formula  system  method  remark  ²H quadrupole coupling constant C_Q [MHz]  η (EFG)
amorphous InGaZnO4 quenched at 270 K/ps  H atom (neighbours Zn at 1.59 Å (which has 3 O), In at 2.08 Å (5 O); nearest O at 2.71 and 2.75 Å) at an O vacancy holding two H (charge 0; as two H on metals; the missing O was bonded to 2 In and 2 Zn; nearest metals Zn at 1.8 Å, Zn at 2.0 Å, In at 2.2 Å, Ga at 3.4 Å and Ga at 3.5 Å)  LAK on r2SCAN geometries  such values missed their lab check, which had only other elements; a learned potential made the glass; includes a lasting rearrangement of the glass  0.065  0.23